First-principles data

When LaNaSe2 (P-3m1, No. 164) is calculated with B3LYP, the calculated VBM–CBM gap is 3.37 eV.
We ran GW (G0W0@HSE06) on CuGeF6 (P-1, No. 2) (-0.5% biaxial strain in the (001) plane) and found that its calculated VBM–CBM gap is 8.60 eV.
We ran DD-r2SCANH+SOC on Ca2RbCl5 (Immm, No. 71) (+3.6% shear strain between [010] and [100]) and found that its calculated VBM–CBM gap is 8.06 eV.
We ran HSE06 on Mo2OF8 (C2/m, No. 12) (remark: doubtful: the cells may be in different spin or electronic states, so their differences needn't come from the stated change) and found that its calculated VBM–CBM gap is 1.69 eV.